Simulation summary

ordered Hf₀.₅Zr₀.₅O₂ [#7], N atom occupying an O lattice site paired with a Si atom occupying a Hf lattice site, polar orthorhombic phase, Hf and Zr in alternate (001) planes, charge 0, spin 1/2, on the O site with 2 Hf and 1 Zr at a mean 2.11 Å, about C1 symmetry, nucleus: Hf with 6 O at 2.10 to 2.22 Å and 1 N at 2.25 Å, 2.25 Å from the atom with the most spin by r2SCAN on HSE06 geometries (remark: this charge is never the stable one; the isotropic part lacks core polarization) -> A_iso(¹⁷⁷Hf) -22.9 MHz, ¹⁷⁷Hf dipolar HFC A_dip (A∥ = A_iso + 2A_dip) -0.72 MHz
m-HfO₂, Zr atom occupying a Hf lattice site paired with a Zr atom occupying a Hf lattice site, charge -1, spin 1/2, about C1 symmetry, nucleus: Hf with 7 O at 2.04 to 2.26 Å, 3.56 Å from the atom with the most spin by PBEsol on HSE06 geometries (remark: hardly checked against measurements for such a metal; the isotropic part lacks core polarization) -> A_iso(¹⁷⁷Hf) 7.86 MHz, ¹⁷⁷Hf dipolar HFC A_dip (A∥ = A_iso + 2A_dip) -0.37 MHz